Computed values

MgAg2ZrSe4 in I-4 by r2SCAN+D3(BJ) -> hole effective mass (harmonic mean over directions) 1.129 m_0
YBiO2Se in Cmcm, ε_biax = +1.2% in the (100) plane by r2SCAN -> volume 18 Å3/atom
Ni3GeSe4 in Pc by vdW-DF2 (remark: doubtful: it includes the strain energy of another functional's geometry) -> formation energy -0.1 eV/atom
MnGeF6 in P-1 by HSE06 -> theoretical energy gap 5.2 eV
cadmium tin zinc selenide (Cd2Sn2ZnSe5) in R3m, under an applied pressure of 4.5 GPa by vdW-DF2 -> average DOS within approximately ±0.2 eV of the Fermi level 0.117 states/eV per atom
LiCaCl3 in Cmc21 by vdW-DF-C09 (remark: doubtful: it includes the strain energy of another functional's geometry) -> formation energy -2.6 eV/atom
TiRu5Al4 in P4/mmm, at 5 GPa by MS-PBEl -> volume 13 Å3/atom
In3Al2Sb3As2 in Cm, ε_biax = -1% in the (001) plane by HSE06 -> a 14.41 Å, b 4.342 Å, c lattice constant 10.70 Å, volumetric mass density 5.164 g/cm^3, average nearest-neighbor distance ⟨dNN⟩ 2.578 Å, shortest In–neighbor distance in the first coordination shell 2.633 Å
Cd2Zr3O8 in C2/m by PBEsol -> effective mass of electrons 0.47 m_0
Ru8Si in I4/mmm by PBEsol+SOC -> average DOS within approximately ±0.2 eV of the Fermi level 0.936 states/eV per atom
Ba2MgSO6 in Fm-3m by LDA -> volume 11 Å3/atom
sodium gold cobalt oxide (Na2AuCoO4) in Pm, ε_biax = +2% in the (100) plane by PBEsol -> volume 14 Å3/atom
GeBi3O7 in C2221 by MACE-MPA-0 (machine-learned potential) -> formation energy -1.4 eV/atom
Mo2As2P in Imm2, Imm2 order with 30% unlike pairs by r2SCAN -> a 3.397 Å, b 17.09 Å, c lattice constant 5.880 Å, volumetric mass density 7.254 g/cm^3, average nearest-neighbor distance ⟨dNN⟩ 2.393 Å
Y-Co-Zn compound Y3CoZn2 in P4/mmm by MACE-MPA-0 (machine-learned potential) -> c44 33.82 GPa, Poisson's ratio (Voigt–Reuss–Hill average) 0.283, longitudinal sound speed in the polycrystalline material 4.407 km s⁻¹, speed of sound (shear waves, polycrystal) 2.425 km s⁻¹, Debye characteristic temperature from elastic data 289.3 K
Ti-Co-Ni-Al compound Ti2Co5NiAl4 in I4/mmm by PBEsol -> average DOS within approximately ±0.4 eV of the Fermi level 0.682 states/eV per atom